Calculations on a self-localized electron in C<sub>10</sub>H<sub>12</sub>CdN<sub>4</sub>O<sub>4</sub> in P-1 with r2SCAN+rVV10 yield a trapping energy of 0.33 eV, a level below conduction band of 1.28 eV, a distortion energy of 0.95 eV and a hopping barrier of 0.19 eV.
With hybrid DFT (HSE06), we obtain for a (10-10) slab of SiC (silicon carbide) in P6<sub>3</sub>mc (top layer SiC (out of Si<sub>5</sub>C<sub>5</sub>), then Si<sub>4</sub>C<sub>4</sub> (out of Si<sub>5</sub>C<sub>5</sub>) and Si<sub>6</sub>C<sub>6</sub>, from the bulk band edges) an ionization potential of 6.18 eV. When SiC (phase not stated) is measured, the ionisation energy is 6.46 eV (p-type; sum of electron affinity and band gap).
With DFT (r2SCAN), we obtain for AlMn<sub>3</sub>C(110) in Pm-3m (top layer a half layer of Mn, then MnAlC) a surface energy of 2.08 J/m².
Calculations on Hf interstitial migration in zinc-blende boron arsenide in F-43m (q=+2) with DFT (r2SCAN) yield a migration barrier (in all three dimensions) of 2.40 eV.